DFT results

Al2As3In2P [C2/m] was studied in BEEF-vdW, where its density of states within about 0.4 eV of the Fermi energy equals 0.443 states/eV per atom and its In4PAs3–Al4PAs3 mixing energy (C2/m endmembers as reference) equals 29.11 meV/atom.
Sc2BiSbSe2 [P4mm] was studied in GGA-PBEsol, where its density of states within about 0.4 eV of the Fermi energy equals 0.450 states/eV per atom, its max. Γ phonon freq. (computed cell) equals 246.9 cm-1 and its ScSbSe–ScBiSe mixing energy (P4/nmm endmembers as reference) equals 1.847 meV/atom.
Within MS-PBEl, TaTi2AlB8 (tantalum titanium aluminum boride) [P6/mmm] is found to have a density of states within about 0.4 eV of the Fermi energy of 0.205 states/eV per atom.
Within LDA (VWN), Mn6InGaC2 (manganese indium gallium carbide) [Fm-3m] is found to have a density of states within about 0.4 eV of the Fermi energy of 1.108 states/eV per atom, a spin polarization near E_F of -32.77 % and a largest on-site spin moment of 2.058 μ_B.
Within LDA (VWN), the Lu-Sc-Zn-In compound LuScZnIn [I4/mmm] is found to have a density of states within about 0.4 eV of the Fermi energy of 0.685 states/eV per atom.
VMoS3Se [P1] was studied in HSE06+D3(BJ), where its density of states within about 0.4 eV of the Fermi energy equals 0.322 states/eV per atom.
Within r2SCAN+SOC, CaLa2Pd3 [P4/mmm] is found to have a density of states within about 0.4 eV of the Fermi energy of 0.567 states/eV per atom.
Within rMS-RPBEl, rocksalt cadmium oxide is found to have a density of states within about 0.4 eV of the Fermi energy of 0.334 states/eV per atom.
Au4SnSb (gold tin antimonide) [P4mm] was studied in r2SCAN meta-GGA, where its density of states within about 0.4 eV of the Fermi energy equals 0.309 states/eV per atom and its max. Γ phonon freq. (computed cell) equals 152.7 cm-1.
Within r2SCAN+D3(BJ), Zr3PtSe8 (zirconium platinum selenide) [P-3m1] (at a pressure of 3 GPa) is found to have a density of states within about 0.4 eV of the Fermi energy of 0.148 states/eV per atom.
Within GGA-PBEsol, the Sc-Hf-Ti-In compound Sc4HfTiIn6 [I4/mmm] (biaxial ε_∥ = +2.25%, (001) plane) (remark: doubtful: two programs disagree under PBEsol) is found to have a density of states within about 0.4 eV of the Fermi energy of 0.803 states/eV per atom.
Co4AlIn2Ge (cobalt aluminum indium germanide) [Pmmm] was studied in PBEsol+SOC, where its density of states within about 0.4 eV of the Fermi energy equals 0.653 states/eV per atom, its largest on-site spin moment equals 0.593 μ_B and its highest atom-resolved orbital moment m_L in absolute value equals 0.033 μ_B.